Task: estimate the r²SCAN+rVV10 result for a Cd(Ag) center (site 3 of 3) in Ag5Zr (P4/mmm, no. 123) (1/20 substitution).
Answer: ΔE_sub -0.21 eV

Q: What does PET-MAD-S 1.6 (machine-learned potential) give for a (11-20) slab of AlB3As4 (R3m, no. 160) (3.5-Å-thick slab)?
A: The specific surface energy is 0.71 J/m2.

Q: What does BEEF-vdW give for W7CrB8 (C2, no. 5)?
A: The electronic density of states near the Fermi level (within about 0.4 eV) is 0.387 states/eV per atom and the mixing enthalpy with respect to I41/amd CrB and I41/amd WB is 4.110 meV per atom.

Q: What does DFT-LDA give for HfAl2Ga (F222)?
A: The power reflection coefficient at 589 nm is 49.70 %, the RI at 589 nm is 4.916, the RI at 193 nm is 0.986 and the optical constant k at λ = 193 nm is 2.796.

Q: What does r²SCAN+D3(BJ)-ATM give for a V(Si)⁰ center (site 2 of 5) in Mo4Ge3Si5 (P4mm, no. 99) (48-atom host supercell, chemical potentials taken from the elemental phases)?
A: The E_form is 2.34 eV.

Q: What does GGA-PBEsol give for Al2Ga3InN4P2 (C2, no. 5) (remark: doubtful: it relaxed to a cell whose proportions differ from the given one's by over 8%)?
A: The E_f is -0.44 eV per atom.

Task: estimate the PET-OMat-S+D3(BJ) (machine-learned potential) result for Ga2Al2Se4TeS (P1, no. 1).
Answer: E_f -0.64 eV per atom

Task: estimate the OFR2 result for Ru substituting for Ti in TiCu2Al (Fm-3m) (1 in 8) (remark: doubtful: it includes the strain energy of another functional's geometry).
Answer: ΔE_sub 1.80 eV

Task: estimate the GGA-PBEsol result for Al3InP2SbAs (Cm, no. 8).
Answer: V/N 24.2 Å^3/atom

Task: estimate the GGA-PBEsol result for a (11-20) slab of Al2MnMo3C2 (P3m1, no. 156) (4.4-Å-thick slab).
Answer: net spin moment 0.30 μB/atom

Q: What does HSE give for Ca2PdO3 (Immm)?
A: The computed VBM–CBM gap is 1.98 eV.

Q: What does r²SCAN give for a (010) slab of Zn2Ca3Ge4 (C2/m, no. 12) (6.3-Å-thick slab)?
A: The electronic density of states near the Fermi level (within about 0.2 eV) is 0.481 states/eV per atom.